Calculated properties

W2VNb3 (P3m1, No. 156); TPSS; N(E) within ~0.4 eV of E_F 1.032 states/eV per atom
SnGaSe (C2/m, No. 12); MS-PBEl; N(E) within ~0.4 eV of E_F 0.264 states/eV per atom
trichromium silicide (Pm-3n, No. 223); BEEF-vdW; N(E) within ~0.4 eV of E_F 0.734 states/eV per atom
WMoTi4C4 (Pm, No. 6); PBEsol; N(E) within ~0.4 eV of E_F 0.447 states/eV per atom; shear modulus (VRH average) 129.9 GPa; isotropic Young's modulus in the Voigt–Reuss–Hill (VRH) scheme 330.9 GPa; highest zone-center phonon frequency of the computed cell 708.5 cm⁻¹; mixing energy relative to Ti2WC2 and Ti2MoC2 in the R3m structure -0.595 meV atom⁻¹; Poisson's ratio (Hill) 0.273
TaLaTe4 (Cmc21, No. 36); r2SCAN; N(E) within ~0.4 eV of E_F 0.359 states/eV per atom
FrPtCl6 (R-3m); r2SCAN-L; N(E) within ~0.4 eV of E_F 1.346 states/eV per atom
Ba2CrNbS4O2 (I4/mmm); PBEsol (remark: not the ground state); N(E) within ~0.4 eV of E_F 0.216 states/eV per atom; spin polarisation in the vicinity of the Fermi level 65.22 %; highest zone-center phonon frequency of the computed cell 658.9 cm⁻¹; largest single-site spin moment (m_max) 2.270 μB
Al3Ni2Ru (P4/mmm, No. 123); LDA; N(E) within ~0.4 eV of E_F 0.399 states/eV per atom
Ca2MgY3Te3Se3 (Cm); r2SCAN+SOC; N(E) within ~0.4 eV of E_F 0.425 states/eV per atom
Ag2Cu2BiSb (P-4m2); r2SCAN+rVV10; N(E) within ~0.4 eV of E_F 0.357 states/eV per atom
Cu6Pt3NiCo2 (C2/m, No. 12); PBEsol; N(E) within ~0.4 eV of E_F 0.809 states/eV per atom; spin polarisation in the vicinity of the Fermi level -50.19 %; shear modulus (VRH average) 82.75 GPa; isotropic Young's modulus in the Voigt–Reuss–Hill (VRH) scheme 219.5 GPa; highest zone-center phonon frequency of the computed cell 278.0 cm⁻¹; largest single-site spin moment (m_max) 1.663 μB
hexagonal titanium diboride; r2SCAN+SOC; N(E) within ~0.4 eV of E_F 0.135 states/eV per atom; isotropically averaged Drude plasma energy 3.702 eV; in-plane Drude plasma frequency 3.793 eV; direction-averaged ρλ 22.79 10⁻¹⁶ Ω m²; in-plane ρλ product 20.94 10⁻¹⁶ Ω m²; ρλ along the c-axis 27.67 10⁻¹⁶ Ω m²